We ran r²SCAN on Ru at the Σ27 (115)[1-10] symmetric tilt grain boundary of fcc Cu (substituting for Cu, 3.01 solute atoms per nm²) (remark: may depend on the cell's size) and found that its shortest ruthenium-ruthenium distance is 2.53 Å, its minimum Ru–Cu separation is 2.64 Å, its Bader charge of the Ru solute is -0.14 e and its solute-induced expansion normal to the boundary (relative to the clean boundary) is 0.03 Å.